First-principles data

wurtzite AlN [P63mc], Ni on Al's site, charge -1, spin 1, about Cs symmetry, nucleus: Ni with 4 N at 2.01 to 2.03 Å, part of the defect and with the most spin by r2SCAN on HSE06 geometries => Voronoi spin population of the atom 1.619 electrons